DFT results

compound; case; theory; ionization energy [eV]
tungsten(IV) sulfide; 2D sheet, bilayer, one layer rotated by 180°, S directly above W; rev-vdW-DF2; 5.56